WC run on VCrCl6 (vanadium chromium chloride), atomically thin sheet (remark: doubtful: it includes the strain energy of another functional's geometry) finished: E_mix (reference: CrCl3 and VCl3 sheets of the same type) = 14.10 meV atom⁻¹